Simulation summary

Formula & Space group & Functional & Electron effective mass [m₀] \\
\hline
Al1 Mg1 O8 Sc3 Zn1 & R3m & DFT-PBEsol & 0.41 \\